DFT results

## AuCdAgGeTe4 [#82]
DFT (r2SCAN) results
magnetic moment: 0.00 μB per atom

## NaScSi [P4/nmm, No. 129]
G0W0 from r2SCAN results
fast impact-ionisation onset E$_{onset}$ (electrons, G0W0): 2.7 eV
one-shot GW band gap adopted for the impact-ionization rate calculation: 1.10 eV
hole energy at the onset of rapid impact ionization from G₀W₀: 1.5 eV
G0W0 electron lifetime at 15 eV above the CBM: 0.27 fs

## pyrite-type zinc diselenide, temperature: 600, bands: hse06, carriers: electrons, doping: 19
strained cells' levels (r2SCAN, without spin-orbit coupling) results
conduction-band deformation potential: 2.5 eV

## Ga$_3$Te$_2$Se [Cmcm, No. 63]
r2SCAN+rVV10 results
atomic volume: 28.5 A^3/atom